Simulation summary

| Formula | Symmetry | Case | Functional | Remark | Relative energy taking the R3 atomic ordering with 100% unlike-species pairs as zero [meV atom⁻¹] |
|---|---|---|---|---|---|
| Mg2AgO6I | R3 | R3 configuration, 88% heteroatomic pairs | N12-SX | doubtful: it includes the strain energy of another functional's geometry | 13.84 |
| KYIn2Cl6 | R3 | R3 configuration, 60% heteroatomic pairs | DFT (PBEsol) | doubtful: a label or description may not fit the structure that was computed | 4.287 |
| K2ScTlCl6 | R3 | R3 configuration, 30% heteroatomic pairs | PET-OMat-S (machine-learned potential) | - | -0.771 |
| NaLiTa2O6 | R3 | R3 configuration, 23% heteroatomic pairs | HISS | doubtful: it includes the strain energy of another functional's geometry | 234.1 |